Formula & Case & Theory & Remark & Result \\
\hline
GaAs & F-on-As substitution, charge +2, F relaxed off the site, no free-carrier scattering, 1e20 defects/cm³ & HSE06 (partly with r2SCAN force constants) + T-matrix and Boltzmann transport & the same calculation in r2SCAN missed its lab check on dopants that give free carriers; the defect's scattering is probably a little low & mean phonon-defect scattering rate from the force-constant change alone (0.5 THz) 0.17 ns⁻¹; mean phonon-defect scattering rate from the force-constant change alone (1 THz) 3.8 ns⁻¹; mean phonon-defect scattering rate from the force-constant change alone (1.5 THz) 47 ns⁻¹; mean phonon-defect scattering rate from the force-constant change alone (2 THz) 98 ns⁻¹; mean phonon-defect scattering rate from the force-constant change alone (3 THz) 78 ns⁻¹; mean phonon-defect scattering rate from the force-constant change alone (4 THz) 110 ns⁻¹ \\
gas-phase fragmentation of the SnH(SiH$_3$)⁻ anion to H⁻ and neutral Sn(SiH$_3$) & - & ωB97M-V//ωB97X-D3(BJ) & not checked against measurements & dissociation energy at 0 K 3.35 eV \\
phosphosilicate glass with one P to eight Si (modelled as Si32P4O74) & reaction P=O + H2O → P(OH)-OH of one molecule with one P=O bond, at one 1.45 Å bond picked as typical, with the attacked P bonded to O at 1.45, O at 1.57, O at 1.57 and O at 1.58 Å, and the double bond's O to 1 P, with the molecule beside it, before it reacts & r2SCAN+rVV10 & the glass is a bond-switching model & Bader charge of the attacked P 3.77 e; Bader charge of the double bond's O -1.48 e; Bader charge of the molecule's O -1.28 e; Bader charge of the transferred H 0.64 e \\
Si–N bond cleavage by aqueous H$_2$F$_3$⁻ in the silicon nitride cluster model Si(OH)$_3$-NH$_2$ & 3 further explicit waters, etchant at 1 mol/L, associative path & ωB97M-V/C-PCM//B3LYP-D4 & this method missed its lab check; the change with temperature is unreliable; ωB97M-V's Si-N barriers are far below those from measured etch rates & log10 of the Eyring rate per bond in s⁻¹ (80 °C, 1 mol/L of etchant) 7.9 \\
film of HfO$_2$ on SiO$_2$-covered Si(001) & O atom (bonded to 2 Si at 1.60 to 1.73 Å with an angle of 159°; 3.3 Å from the defect's centre; at the Si/SiO2 interface at the channel's upper face) at interstitial H (charge -1; 0.4 Å into the Si from the Si/SiO2 interface at the channel's upper face) in a stack & PBEsol ΔSCF on HSE06 geometries & atoms' shifts narrowly missed their lab check; one small model of the interface & core-level O 1s binding-energy shift (relative to the same atom without the defect) -1.16 eV; initial-state part of the O 1s shift (relative to the same atom without the defect) -0.96 eV; final-state (screening) part of the O 1s shift (relative to the same atom without the defect) -0.20 eV \\
Mo(111) with adsorbed Mo(CH$_2$CCH$_2$) & - & RPBE//rev-vdW-DF2 & the same calculation in rev-vdW-DF2 missed its lab check & formation energy (against Mo(s), CH4(g) and H2(g)) 3.08 eV \\
(110)-oriented silicon in which every top surface atom carries one H atom & etch step (*Si)(*SiH)2SiH + H2O(g) → (*Si)(*SiH)2Si(OH) + H2(g) (H2O replacing H), 1.25 nm² cell & RPBE//r2SCAN+rVV10 & r2SCAN+rVV10 missed its lab check on barriers & activation barrier (from the adsorbed state) 1.74 eV; transition-state energy (relative to the separated reactants) 1.79 eV; reverse barrier (from the adsorbed products) 2.14 eV; overall barrier (largest rise from any state to a later one, desorption included) 1.79 eV \\
AlCl3 adsorbed on bare diamond(100), with symmetric dimers (2×1) & coverage 0.99 per nm², intact & RPBE-D3//r2SCAN+rVV10 & the same calculation in r2SCAN+rVV10 missed its lab check; partly dissociated, with a bond stretched by over 18%; counts from the monomer, though the vapour can be largely dimers & adsorption energy (negative if bound) -1.99 eV \\
formation of Mo(CO)2* and CO* from Mo(CO)3* on (10-11)-oriented hexagonal MoSi2 with a terminating Si layer & - & optB88-vdW//rev-vdW-DF2 & the same calculation in rev-vdW-DF2 missed its lab check; no saddle, and the path may rise further; the top lies below the separated reactants or products & energy of the proposed path's top above the adsorbed reactant 0.41 eV \\
BuNH2 adsorbed on bare Co(0001) & coverage 1.19 per nm², intact & vdW-DF2 & - & shortest bond from adsorbate N to surface Co 2.21 Å \\
In-Ga-Zn oxide (amorphous, 1:1:4 metal atomic ratio) & Zn atom (bonded to 4 O; 3.66 Å from the defect) at an O vacancy holding one H (charge +1; as H on metal; the missing O was bonded to 1 Ga and 2 Zn; nearest metals Zn at 1.9 Å, Ga at 1.9 Å, Zn at 2.3 Å, Zn at 3.5 Å and In at 3.6 Å) & r2SCAN meta-GGA & such values missed their lab check; a learned potential made the glass & quadrupole coupling C_Q of ⁶⁷Zn -12.5 MHz; field-gradient asymmetry η 0.12 \\
additional lithium atom in the amorphous ZrSiO$_4$ matrix & charge +1, Fermi level at mid-gap, mean over cells' lowest sites & r2SCAN meta-GGA & not checked against measurements; a learned potential made the glass & solution energy (against bulk Li) -3.00 eV; solution energy (against a free Li atom) -4.58 eV \\